Computed values

Li2ZnO2 (Fdd2) was studied in r2SCAN, where its D_calc equals 3.79 g/cm³, its ΔE vs. competing phases equals 40 meV/atom and its cohesive energy (E_coh) equals 3.89 eV/atom.

BaAlSiH (P3m1, No. 156) was studied in PBE, where its D_calc equals 3.79 g/cm³, its ΔE vs. competing phases equals -67 meV/atom and its cohesive energy (E_coh) equals 3.49 eV/atom.

Within r2SCAN+rVV10, TiPO3F3 (P-1, No. 2) is found to have a V/N of 13 Å^3/atom.

Within PBE, CsSrPS4 (P2_1/m, No. 11) is found to have a computed bandgap energy of 2.7 eV.